DFT results

When CaScRuH6 (F-43m) is calculated with r2SCAN, the enthalpy of formation is -0.56 eV per atom. We ran time-dependent r2SCAN on the Re-Pt-Be compound RePtBe4 (F-43m, no. 216) and found that its energy loss at the strongest EEL peak by time-dependent density functional theory is 23.5 eV. When Na2Sn2Br3Cl3 (R3) is calculated with r2SCAN+rVV10, the enthalpy of formation is -1.37 eV per atom. We ran HSE06+D3 on PbSn2S6 (P-31m) and found that its enthalpy of formation is -0.34 eV per atom. We ran r2SCAN on NiInCr4S8 (F-43m) and found that its volume per atom is 18.1 Å3/atom. We ran PBEsol on MgSi10C10 (P3m1, no. 156) and found that its total magnetic moment per atom is 0.00 μB/atom. We ran r2SCAN+U, with HSE06's ε∞ on the strontium iron oxide SrFe2O4 (Pnma, no. 62) and found that its max. Gamma-point phonon frequency (incl. LO/TO splitting) is 615 cm⁻¹ and its largest principal refractive index is 2.29. We ran r2SCAN on Sn2SeS (Pmn21, no. 31) and found that its modulus of rigidity (G) is 17 GPa and its Young's modulus is 41 GPa. When Be6Si4CO12 (I-43m, no. 217) is calculated with r2SCAN, the volume per atom is 8.9 Å3/atom. When the molybdenum iron nickel nitride Mo3FeNi2N (Fd-3m, no. 227) is calculated with r2SCAN, the total magnetic moment per atom is 0.65 μB/atom. We ran r2SCAN on VCo (Pmma) (no spin) and found that its enthalpy of formation is 0.00 eV per atom. When BeLaB3O7 (Pc, no. 7) (temperature: 300) is calculated with r2SCAN, the max. principal κL (300 K, BTE, r2SCAN) is 10.79 W/(m K), the isotopically pure average lattice thermal conductivity at room temperature (r2SCAN, BTE) is 9.49 W/(m K), the r2SCAN BTE 4ph share of heat-carrying phonon scattering at room temperature is 3.9 %, the MFP below which phonons contribute 50% of κ_lat at room temperature (r²SCAN, BTE) is 43.3 nm, the aa component of the lattice thermal conductivity tensor at room temperature (BTE with r2SCAN force constants) is 7.60 W/(m K) and the b-axis κl at room temperature obtained by solving the BTE with the r²SCAN functional is 10.79 W/(m K).